DFT results

Q: What does PBE+D3(BJ) give for CuInI₄ [R-3m] (+1.5% (0001) biaxial strain)?
A: The lattice parameter a is 4.148 Å, the c is 77.46 Å, the mass density is 5.922 g/cc, the mean nearest-neighbour (NN) spacing is 2.946 Å, the shortest In–neighbor distance in the first coordination shell is 3.067 Å and the longest In–neighbour distance in the first coordination sphere is 3.070 Å.

Q: What does PET-OMat-S (machine-learned potential) give for SrSnO₃ [Imma] (-4.5% (001) biaxial strain)?
A: The lowest Γ-point phonon frequency excluding acoustic modes (imaginary reported as negative) is 87.91 cm-1.